Relaxed structures from a DFT study of CoCl adsorbed on Si-terminated CoSi2(111) precovered with 8.1 Cl per nm²

They can include metastable forms and reference structures, such as a clean host or a free molecule. Learned potentials proposed many of the starting structures, and made any amorphous part.

A slab (Cl10Co37Si72), relaxed in rev-vdW-DF2 with the first 54 atoms held:
119
Lattice="11.3475 0 0 -5.6737 9.8272 0 0 0 27.5" pbc="T T F"
Si 0 2.184 6
Si 3.783 2.184 6
Si 7.565 2.184 6
Si -1.891 5.46 6
Si 1.891 5.46 6
Si 5.674 5.46 6
Si -3.782 8.735 6
Si 0 8.735 6
Si 3.783 8.735 6
Co 1.891 1.092 6.772
Co 5.674 1.092 6.772
Co 9.456 1.092 6.772
Co 0 4.368 6.772
Co 3.783 4.368 6.772
Co 7.565 4.368 6.772
Co -1.891 7.643 6.772
Co 1.891 7.643 6.772
Co 5.674 7.643 6.772
Si 0 0 7.544
Si 3.783 0 7.544
Si 7.565 0 7.544
Si -1.891 3.276 7.544
Si 1.891 3.276 7.544
Si 5.674 3.276 7.544
Si -3.783 6.552 7.544
Si 0 6.552 7.544
Si 3.783 6.552 7.544
Si 1.891 1.092 9.088
Si 5.674 1.092 9.088
Si 9.456 1.092 9.088
Si 0 4.368 9.088
Si 3.783 4.368 9.088
Si 7.565 4.368 9.088
Si -1.891 7.643 9.088
Si 1.891 7.643 9.088
Si 5.674 7.643 9.088
Co 0 0 9.861
Co 3.783 0 9.861
Co 7.565 0 9.861
Co -1.891 3.276 9.861
Co 1.891 3.276 9.861
Co 5.674 3.276 9.861
Co -3.783 6.552 9.861
Co 0 6.552 9.861
Co 3.783 6.552 9.861
Si 0 2.184 10.633
Si 3.783 2.184 10.633
Si 7.565 2.184 10.633
Si -1.891 5.46 10.633
Si 1.891 5.46 10.633
Si 5.674 5.46 10.633
Si -3.782 8.735 10.633
Si 0 8.735 10.633
Si 3.783 8.735 10.633
Si -1.879 3.261 12.18
Si 1.89 3.264 12.165
Si 5.687 3.272 12.169
Si -0.007 6.545 12.159
Si -3.765 6.56 12.18
Si 3.819 6.553 12.166
Si -1.882 9.792 12.174
Si 1.904 9.805 12.175
Si 5.674 9.792 12.191
Co 3.767 2.162 12.944
Co 1.908 5.483 12.896
Co 0.003 2.147 12.962
Co 7.581 2.179 12.959
Co -1.896 5.455 12.959
Co 5.71 5.458 12.956
Co -3.77 8.735 12.998
Co 0.012 8.692 13.005
Co 3.773 8.713 13.003
Si 5.671 1.086 13.566
Si 0.01 4.356 13.615
Si 3.802 4.353 13.629
Si 1.896 1.093 13.748
Si 9.456 1.082 13.733
Si 7.58 4.344 13.742
Si 5.683 7.639 13.728
Si -1.9 7.627 13.754
Si 1.89 7.633 13.771
Si 1.947 5.426 15.097
Si -1.864 5.403 15.242
Si 5.694 5.413 15.236
Si -0.014 2.174 15.261
Si 3.777 2.168 15.273
Si 7.56 2.206 15.261
Si -0.028 8.63 15.299
Si 3.706 8.671 15.287
Si -3.746 8.779 15.288
Co 5.677 1.03 15.787
Co 0.084 4.343 15.868
Co 3.81 4.361 15.894
Co 5.686 7.661 16.042
Co 1.909 1.117 16.113
Co 9.432 1.091 16.05
Co 7.596 4.301 16.101
Co -1.928 7.627 16.116
Co 1.874 7.576 16.245
Si 11.311 0.013 16.507
Si 7.542 6.544 16.496
Si 1.801 9.82 16.533
Si 3.861 0.054 16.744
Si 5.623 3.162 16.72
Si 1.953 3.267 16.748
Si -0.051 6.386 16.701
Si 3.86 6.435 16.721
Si -1.747 3.303 16.763
Co 1.925 5.441 17.393
Cl 0.892 0.556 18.335
Cl 8.515 0.628 18.285
Cl 7.435 5.362 18.252
Cl -1.296 6.999 18.328
Cl 5 7.381 18.334
Cl 1.813 7.38 18.619
Cl 4.032 0.206 18.829
Cl 5.584 2.991 18.808
Cl -1.418 3.393 18.841
Cl 2.061 3.755 18.934
